First-principles data

CuNiSe2 (P-1) was studied in r²SCAN, where its elastic anisotropy index Aᵁ equals 0.64.
Within r²SCAN, the (1 1 1) BiInO4 surface (No. 13) (outermost layer O, subsurface O, from the bulk band edges) is found to have a surface ionization potential (IP) of 5.97 eV.